Relaxed structures from a DFT study of these cases:
- an O vacancy with added H near the interface of amorphous HfO2 on amorphous Al2O3
- an O vacancy near the interface of amorphous HfO2 on amorphous Al2O3

They can include metastable forms and reference structures, such as a clean host or a free molecule. Learned potentials proposed many of the starting structures, and made any amorphous part.

A periodic cell (Al52Hf40O158), relaxed in r2SCAN:
250
Lattice="11 0 0 0 11 0 0 0 23.3476" pbc="T T T"
O 0.751 4.548 0.155
Hf 0.033 6.576 0.203
Hf 4.704 2.378 0.44
Hf 1.155 9.497 0.368
O 9.682 3.113 0.538
O 3.723 5.49 0.519
O 2.409 0.177 0.584
O 7.07 7.287 0.655
Hf 8.175 1.878 0.835
Hf 4.484 10.018 0.952
O 10.039 8.262 1.145
Hf 8.044 8.971 1.119
O 1.719 7.566 1.151
O 4.381 7.881 1.302
O 7.505 4.996 1.535
O 8.562 10.999 1.5
O 0.994 1.974 1.688
Hf 5.329 5.91 1.839
O 6.277 9.861 1.818
O 5.079 3.849 1.946
O 4.409 1.27 2.036
O 10.233 5.748 2.045
Hf 0.096 3.808 2.135
O 0.942 9.7 2.41
O 7.068 1.817 2.638
O 3.486 10.004 2.688
Hf 2.396 0.795 2.764
O 1.671 4.398 3.052
Hf 2.848 8.077 3.062
Hf 10.653 8.149 3.132
O 8.393 9.007 3.186
Hf 8.399 5.27 3.261
O 3.874 6.354 3.286
Hf 7.322 10.906 3.377
O 9.545 3.512 3.498
O 6.618 6.476 3.49
Hf 5.258 2.721 3.637
O 1.219 7.076 3.716
O 3.45 1.934 4.146
O 9.356 6.907 4.245
O 8.941 0.565 4.424
O 1.222 0.889 4.373
O 7.101 4.028 4.35
O 4.512 4.33 4.607
Hf 2.568 5.245 4.581
Hf 7.407 7.926 4.755
O 6.384 9.763 4.819
O 10.756 9.092 4.93
Hf 8.378 2.533 4.985
O 3.138 8.518 4.982
O 6.422 1.593 5.076
Hf 10.74 0.068 5.342
O 1.894 3.567 5.575
Hf 5.686 5.535 5.794
O 5.671 7.574 5.847
O 4.16 0.244 5.918
O 7.674 6.109 5.963
Hf 2.622 1.662 6.119
O 10.249 2.071 6.085
O 1.278 6.077 6.087
Hf 4.544 9.263 6.091
O 10.001 5.118 6.224
Hf 10.417 7.197 6.152
O 8.581 8.593 6.234
O 3.785 5.859 6.552
O 1.365 0.046 6.706
O 4.3 2.821 6.926
O 8.106 3.217 6.855
Hf 5.631 1.214 7.006
Hf 0.632 4.154 7.013
O 7.713 0.816 7.31
O 0.848 8.211 7.33
O 9.873 10.641 7.353
Hf 7.868 9.837 7.541
Hf 8.414 5.119 7.584
O 6.243 4.957 7.706
Hf 2.496 6.966 7.66
O 5.822 10.171 7.675
O 1.526 2.445 7.812
Hf 9.419 1.77 7.925
O 3.607 8.731 7.894
O 9.561 6.967 7.964
Hf 0.65 9.982 8.216
O 3.559 0.761 8.348
O 10.068 3.71 8.429
O 1.495 5.291 8.452
Hf 4.779 3.897 8.665
O 5.916 2.252 8.769
O 8.316 9.204 9.338
O 10.93 0.882 9.377
O 4.08 5.79 9.406
Hf 4.231 10.216 9.53
Hf 2.139 1.617 9.589
O 8.446 2.226 9.719
O 8.672 5.528 9.735
O 3.079 3.414 9.809
O 2.158 7.266 9.819
O 10.831 8.97 9.845
O 1.958 10.264 9.756
Hf 9.474 7.446 9.986
O 5.671 8.563 10.008
O 6.029 0.093 10.266
Hf 2.157 5.156 10.345
Hf 9.532 3.835 10.49
Hf 6.665 2 10.641
O 0.656 3.875 10.618
O 5.519 3.76 10.727
Hf 4.431 7.218 10.778
O 3.673 0.796 10.855
Hf 7.143 9.58 11.021
Hf 1.428 8.69 11.143
O 3.5 8.975 11.199
Hf 10.325 0.388 11.294
O 10.981 6.982 11.534
O 8.208 7.851 11.451
O 8.311 0.209 11.64
O 7.864 3.912 11.686
O 1.408 1.461 11.768
O 10.067 2.246 11.793
O 5.957 6.412 11.946
Al 6.294 4.66 12.001
O 3.012 6.19 12.042
Al 0.593 3.13 12.263
O 0.074 9.824 12.275
Al 2.902 0.624 12.394
O 10.171 4.458 12.523
O 6.548 1.857 12.666
Al 7.26 7.291 12.939
O 6.686 9.087 12.95
Al 10.356 6.146 13.007
Al 8.203 1.154 13.333
O 1.775 3.847 13.28
O 8.593 6.173 13.307
O 2.18 10.24 13.301
Al 8.47 4.276 13.44
O 4.284 0.518 13.536
O 9.886 0.542 13.682
O 6.649 4.392 13.729
Al 3.206 6.348 13.78
Al 0.433 10.576 13.982
Al 5.671 1.423 14.122
O 3.629 8.088 14.055
O 8.729 2.674 14.161
Al 3.638 9.929 14.354
O 7.057 0.35 14.532
O 4.737 5.825 14.472
O 0.057 5.944 14.548
Al 6.839 9.584 14.687
O 0.946 1.188 14.817
O 6.748 7.452 14.773
Al 10.278 2.039 14.941
Al 1.367 4.358 14.923
Al 5.631 4.483 15.145
O 2.391 5.823 15.203
Al 4.97 7.542 15.155
O 10.909 9.567 15.297
O 5.328 2.675 15.383
O 5.179 9.478 15.39
O 10.794 3.656 15.463
O 8.252 9.171 15.653
O 3.169 10.902 15.782
O 8.396 5.376 15.858
Al 2.235 1.42 16.003
O 2.432 3.235 15.959
Al 8.163 7.304 16.023
Al 10.272 5.389 16.168
O 9.68 1.143 16.327
Al 9.314 10.374 16.429
O 9.869 7.206 16.528
Al 0.073 8.445 16.626
O 4.282 7.282 16.76
O 5.921 4.817 16.9
Al 2.44 6.327 16.895
Al 4.316 10.398 17.094
Al 5.612 2.387 17.19
O 0.814 5.497 17.177
O 1.659 7.939 17.235
O 7.356 2.852 17.349
Al 7.769 4.674 17.357
O 5.431 0.706 17.505
Al 8.6 1.65 17.595
O 7.236 7.27 17.554
O 2.556 1.579 17.726
O 10.387 9.743 17.705
O 8.039 10.988 17.675
Al 2.603 3.41 17.757
Al 5.537 7.677 17.933
O 9.649 4.465 17.963
O 3.246 5.176 18.017
O 5.396 9.373 18.122
O 2.897 10.148 18.221
O 4.484 3.15 18.418
Al 4.99 4.962 18.48
Al 2.099 8.727 18.739
Al 6.749 10.384 18.688
Al 0.217 5.037 18.841
O 1.208 3.558 18.883
O 7.641 5.175 19.088
O 9.174 2.09 19.172
O 5.302 6.582 19.241
Al 2.651 0.584 19.273
Al 7.939 7.063 19.307
Al 10.697 10.434 19.294
O 7.495 8.952 19.541
O 0.833 0.727 19.557
Al 8.883 3.906 19.609
O 9.627 7.072 19.614
O 0.704 9.068 19.764
O 1.081 6.306 19.851
O 3.074 7.955 19.941
O 6.689 0.508 20.151
Al 0.96 2.41 20.207
O 2.73 2.061 20.3
O 5.386 4.447 20.289
Al 3.988 3.245 20.386
O 9.443 10.815 20.439
O 10.367 4.208 20.55
Al 10.991 7.606 20.463
Al 8.28 1.325 20.562
O 3.768 10.698 20.555
Al 2.656 6.327 20.713
O 7.89 3.111 20.897
Al 5.687 6.125 21.024
O 2.987 4.572 21.103
O 7.219 7.038 21.07
Al 3.954 8.936 21.166
Al 5.264 0.371 21.296
Al 7.194 8.789 21.252
O 5.062 2.295 21.452
Al 6.404 3.528 21.647
O 4.296 7.018 21.738
O 5.614 9.44 21.654
O 0.485 2.424 21.945
O 0.063 8.137 22.185
Al 9.526 10.657 22.181
O 8.48 1.057 22.345
Al 10.376 3.879 22.358
O 6.343 5.129 22.44
O 1.9 6.371 22.362
O 8.359 9.348 22.472
O 9.424 5.557 22.711
O 3.048 9.002 22.778
Al 2.496 4.598 22.875
O 0.057 10.981 22.953
O 5.141 0.471 23.075
O 2.823 2.839 23.235
Al 1.351 1.569 23.301
O 6.644 2.766 23.308
Al 7.748 5.795 23.287
Al 3.26 7.183 23.343
